{"compound": "trigonal Nb3Mn8Ru", "space_group": "P3m1", "method": "DFT-r2SCAN", "nearest neighbours (Mn–Mn) [Å]": 2.41, "nearest neighbours (Nb–Ru) [Å]": 2.83, "nearest neighbours (Nb–Mn) [Å]": 2.84}
{"compound": "orthorhombic Ca2PaH8", "space_group": "Immm", "method": "DFT-r2SCAN", "electrons per atom (filled shells, Pa 6d)": 3.0, "band centre from the Fermi level (filled shells, Pa 6d) [eV]": -4.67, "electrons per atom (filled shells, Pa 5f)": 1.7, "band centre from the Fermi level (filled shells, Pa 5f) [eV]": -1.61, "electrons per atom (filled shells, H 1s)": 1.3, "band centre from the Fermi level (filled shells, H 1s) [eV]": -4.43}
{"compound": "cubic Bi2Ti2O7", "space_group": "Fd-3m", "method": "DFT-r2SCAN", "theoretical least direct gap with spin-orbit coupling [eV]": 2.63, "measured": "band gap 2.8 eV (pyrochlore, approximate)"}
{"compound": "orthorhombic LaOSe", "space_group": "Cmce", "method": "DFT-r2SCAN", "nearest neighbours (Se–Se) [Å]": 2.39, "nearest neighbours (La–O) [Å]": 2.41}